Crystal, Case, Method, Remark, ¹⁷O quadrupole coupling C_Q (eQV_zz/h) [MHz], η_Q
amorphous In-Ga-Zn oxide (In:Ga:Zn = 3:2:1), "O atom (bonded to 2 Ga and 1 Zn at 1.83 to 1.94 Å), defect-free, quenched sample 2", r2SCAN, such values missed their lab check; a learned potential made the glass, 4.64, 0.40